Computed values

SCAN+rVV10 predicts that the CsAsH$_2$(010) surface (Cm) (thickness t = 5.9 Å) has a calculated E$_{gap}$ of 2.23 eV.
DFT (LDA) gives a neutral H interstitial defect (H$_{\mathrm{i}}$) in GaB$_4$P$_5$ (R3m) (30-atom simulation cell, with respect to the elemental phases) (remark: doubtful: it includes the strain energy of another functional's geometry) an E$_f$ of 1.21 eV.
DFT (PBEsol) gives the CuSrO$_6$I(11$\bar{2}$0) surface (P312) (thickness t = 5.1 Å) a CBM depth below vacuum of 5.55 eV.
r²SCAN+rVV10 gives the AlPd$_2$(001) surface (Pnma) (thickness t = 7.8 Å) a specific surface energy of 2.06 J m⁻².
DFT (r2SCAN) gives Zr substituting for Hf (site 4 of 5) in MgHf12In3 (P4/mmm) (8.33% Zr) a density of electronic states g(E) within roughly 0.4 eV on either side of the Fermi level of 0.816 states/eV per atom.
r²SCAN+rVV10 gives a Hf atom occupying a W lattice site (Hf$_{\mathrm{W}}$) in Pt$_2$CoW (I4/mmm) (substituted fraction x = 1/9) a substitution energy of -3.06 eV.
r²SCAN+rVV10 predicts that K substituting for Cs in CsRbH2 (P4/mmm) (1 in 8) (remark: doubtful: it includes the strain energy of another functional's geometry) has a substitution energy of 0.18 eV.
DFT (r2SCAN) gives the Sc$_2$Y$_2$La(100) surface (P4/mbm) (thickness t = 9.1 Å) a specific surface energy of 0.97 J m⁻².
hybrid DFT (HSE06) gives the neutral B vacancy (V$_{\mathrm{B}}$) (site 2 of 2) in BaBS$_3$ (P1) (30-atom simulation cell, with respect to the elemental phases) an E$_f$ of 2.85 eV.
hybrid DFT (HSE06) gives the Al$_2$Zn$_2$Ca(100) surface (I4/mmm) (thickness t = 8.2 Å) (remark: doubtful: it includes the strain energy of another functional's geometry) a specific surface energy of 1.09 J m⁻².
r²SCAN+D3(BJ)-ATM predicts that the (10-10) surface of MgY4Zn2Al (R-3m) (4.4 Å film) has an electron work function of 3.26 eV.
DFT (r2SCAN) predicts that Pb substituting for Au in K3NaAu2Sb2 (Pm) (1 in 8) has a cell length a of 6.303 Å, a b-axis length of 6.258 Å, a unit-cell edge length c of 6.802 Å, a mean dopant–neighbour distance over the 2 closest atoms of 3.007 Å and a volume change per atom of 1.401 %.
HSE03 predicts that a (010) film of Rh$_2$Ti (~12 Å thick) has a density of electronic states g(E) within roughly 0.2 eV on either side of the Fermi level of 0.650 states/eV per atom.
LC-ωPBE gives a neutral Ta vacancy in InTaO4 (Cmmm) (24-atom cell) (remark: doubtful: the run may have ended in a false, metastable or unconverged electronic or spin state) a calculated largest gap near E$_F$ of 1.919 eV and a calculated HOMO-LUMO gap of 0.000 eV.
hybrid DFT (HSE06) gives HfGe (Fm-3m) a density of electronic states g(E) within roughly 0.4 eV on either side of the Fermi level of 0.163 states/eV per atom.
r²SCAN+D3(BJ)-ATM predicts that the TaTi$_8$(110) surface (I4/mmm) (thickness t = 6.1 Å) has an electron work function of 4.08 eV.
EV93 gives a Ti atom occupying a Nb lattice site (Ti$_{\mathrm{Nb}}$) in AlV$_3$Nb$_2$ (P6$_3$/mmc) (substituted fraction x = 1/12) a density of electronic states g(E) within roughly 0.4 eV on either side of the Fermi level of 1.128 states/eV per atom.
DFT (PBEsol) predicts that CrIrSc$_2$O$_8$ (Cmmm) has a ΔE$_f$ of -2.17 eV atom⁻¹.
rVV10 predicts that Bi$_2$O$_2$BrI (P4mm) has a ΔE$_f$ of -1.31 eV atom⁻¹.
DFT (r2SCAN) predicts that SnCd$_2$GeP$_3$As (P1) has an electron effective mass of 0.06 m0.
rMS-RPBEl predicts that Rh$_8$MoTa (Cmmm) has a calculated E$_{gap}$ of 0.00 eV.
optB88-vdW predicts that the (010) surface of KHO (P21/c) (5.9 Å film) has a calculated E$_{gap}$ of 3.37 eV.
DFT (LDA) predicts that the Ga$_4$InPAs$_4$(11$\bar{2}$0) surface (R3m) (thickness t = 8.1 Å) has a CBM depth below vacuum of 4.06 eV.
optPBE-vdW predicts that the neutral In vacancy (V$_{\mathrm{In}}$) (site 3 of 3) in ordered In$_{0.375}$Al$_{0.625}$N (Cm) (48-site supercell) has a total spin magnetic moment of the cell of 3.001 μB and a largest atomic spin magnetic moment of 0.450 μB.